Computed values

Q: What does r2SCAN on r2SCAN+rVV10 geometries give for a surface Mo atom (bonded to 10 Mo, and to Si of the adsorbate; 0.1 Å above the adsorbate-free surface's top heavy atom; one of 3 alike) beside intact adsorbed SiH2 on clean Mo(110) surface (coverage 0.89 per nm²) (remark: at best metastable, as a reacted form is lower)?
A: The Q_Bader of Mo (ground state) is 0.09 e, the Bader atomic charge q(Mo) in the core-hole final state, hole charge counted is -0.36 e and the range of initial-state Mo 3d5/2 core-level shifts among like atoms (max − min) is 0.20 eV.